DFT results

Calculations on alpha-quartz SiO2 with r²SCAN (remark: doubtful: it includes the strain energy of another functional's geometry) yield a ΔE relative to P6222 of -8.05 meV per atom.